Simulation summary

Q: What does r2SCAN with HSE06 band edges give for a crystalline Nb₃TiN₄ electrode on a-Al₂O₃, interfacial oxygen 2 nm⁻² (remark: a learned potential made the glass; doubtful)?
A: The Schottky barrier height for holes is 3.617 eV.

Q: What does r2SCAN with HSE06 band edges give for largely disordered YZr on amorphous ZrO2 with 4.5 O/nm² between them (remark: a learned potential made the glass; doubtful)?
A: The Schottky barrier height for holes is 4.321 eV.

Q: What does r2SCAN with hybrid band edges give for a-Al₀.₈In₀.₂O₁.₅ on top of GaN (remark: a learned potential made the glass)?
A: The VBM of the semiconductor relative to the insulator is 1.438 eV.

Q: What does r2SCAN with HSE06 band edges give for largely disordered Sc3Al on amorphous HfO2 with 2 O/nm² between them (remark: a learned potential made the glass; doubtful)?
A: The Schottky barrier height for holes is 4.478 eV.

Q: What does r2SCAN with dielectric-dependent hybrid r2SCAN band edges give for epitaxial Gd₂O₃ on top of Si(111) (remark: this method failed its lab check; 4f levels left out)?
A: The VBM of the semiconductor relative to the insulator is 3.07 eV and the barrier from the valence band of the semiconductor to the conduction band of the insulator is 3.34 eV.

Q: What does r2SCAN with HSE06 band edges give for a HfPb electrode on a-Al₂O₃ (remark: a learned potential made the glass; doubtful)?
A: The Schottky barrier height for holes is 4.254 eV.

Q: What does r2SCAN with HSE06 band edges give for a crystalline Nb₃Ti electrode on a-Al₂O₃, interfacial oxygen 7 nm⁻² (remark: a learned potential made the glass; doubtful)?
A: The Schottky barrier height for holes is 4.012 eV.

Q: What does r2SCAN with HSE06 band edges give for a Ti₃Co electrode on a-ZrO₂ (remark: a learned potential made the glass; doubtful)?
A: The Schottky barrier height for holes is 4.211 eV.

Task: estimate the r2SCAN with HSE06 band edges result for crystalline Ni3W on amorphous ZrO2 (remark: a learned potential made the glass; doubtful).
Answer: Schottky barrier height for holes 3.654 eV

Q: What does r2SCAN with HSE06 band edges give for a Pb₃Mo electrode on a-HfO₂ (remark: a learned potential made the glass; doubtful)?
A: The Schottky barrier height for holes is 3.739 eV.

Q: What does r2SCAN with HSE06 band edges give for a Ti₃Ir electrode on a-HfO₂ (remark: a learned potential made the glass; doubtful)?
A: The Schottky barrier height for holes is 4.326 eV.

Q: What does r2SCAN with HSE06 band edges give for a crystalline Os₃Ni electrode on a-HfO₂, interfacial oxygen 2 nm⁻² (remark: a learned potential made the glass; doubtful)?
A: The Schottky barrier height for holes is 2.945 eV.

Task: estimate the r2SCAN with HSE06 band edges result for a crystalline Pd₃Ru electrode on a-HfO₂, interfacial oxygen 2 nm⁻² (remark: a learned potential made the glass; doubtful).
Answer: Schottky barrier height for holes 2.621 eV

Q: What does r2SCAN with hybrid band edges give for amorphous Ge2Sm2O7 on GaN (remark: a learned potential made the glass; 4f levels left out)?
A: The VBM of the semiconductor relative to the insulator is 1.03 eV.

Q: What does r2SCAN with hybrid band edges give for amorphous La0.6Zn0.4O1.3 on GaN (remark: a learned potential made the glass)?
A: The VBM of the semiconductor relative to the insulator is 0.605 eV.

Task: estimate the r2SCAN with hybrid band edges result for a-Hf₀.₉Sm₀.₁O₁.₉₅ on top of 4H-SiC (remark: a learned potential made the glass; 4f levels left out).
Answer: VBM of the semiconductor relative to the insulator 2.126 eV

Task: estimate the r2SCAN with HSE06 band edges result for a Nb₃Si electrode on a-HfSiO₄ (remark: a learned potential made the glass; doubtful).
Answer: Schottky barrier height for holes 4.49 eV

Task: estimate the r2SCAN with HSE06 band edges result for epitaxial SrZr₀.₇₅Ti₀.₂₅O₃ on top of Ge(001), with 0 added O atoms (remark: this method failed its lab check).
Answer: VBM of the semiconductor relative to the insulator 2.99 eV and barrier from the valence band of the semiconductor to the conduction band of the insulator 1.30 eV

Q: What does r2SCAN with HSE06 band edges give for crystalline Ti3Pt on amorphous HfO2 with 2 O/nm² between them (remark: a learned potential made the glass; doubtful)?
A: The Schottky barrier height for holes is 4.33 eV.

Q: What does r2SCAN+rVV10 with HSE06 band edges give for a Ba₃SnO(110) contact on Bi₄Ge₃O₁₂(110) (remark: this method failed a lab check: a barrier's change between two metals on one substrate)?
A: The Schottky barrier height for holes is 2.70 eV.

Q: What does r2SCAN with HSE06 band edges give for a crystalline W₃Ir electrode on a-HfO₂ (remark: a learned potential made the glass; doubtful)?
A: The Schottky barrier height for holes is 3.671 eV.

Task: estimate the r2SCAN with hybrid band edges result for a-Nd₀.₉Al₀.₁O₁.₅ on top of GaN (remark: a learned potential made the glass; 4f levels left out).
Answer: VBM of the semiconductor relative to the insulator 0.234 eV

Task: estimate the r2SCAN with HSE06 band edges result for an Y₃Os electrode on a-ZrO₂ (remark: a learned potential made the glass; doubtful).
Answer: Schottky barrier height for holes 4.371 eV

Task: estimate the r2SCAN with HSE06 band edges result for a crystalline Hf₃AlC₄ electrode on a-ZrO₂, interfacial oxygen 4.5 nm⁻² (remark: a learned potential made the glass; doubtful).
Answer: Schottky barrier height for holes 4.30 eV